formula, space group, functional, result, observed
W5B21, P63/m, revPBE, formation energy -0.23 eV/atom, -
inverse Heusler CoFe₂Ga, -, PBE+D3, magnetic moment 1.26 μB/atom, "CoFe2Ga (L2_1, Fm-3m): saturation moment per atom 1.27 μB"